PBEsol run on Ti5Te4 [I4/m, no. 87], (210) slab finished: electron work function = 3.7 eV
r²SCAN run on Sr2Rh7P6 [P-421m, no. 113], (310) slab finished: electron work function = 4.3 eV